Computed values

Co3NiPt4Se16 (P1, triclinic) by DFT-r2SCAN (remark: doubtful: it includes the strain energy of another functional's geometry) => ΔH_mix relative to CoPtSe4 (P1) and NiPtSe4 (P1) -5.818 meV/atom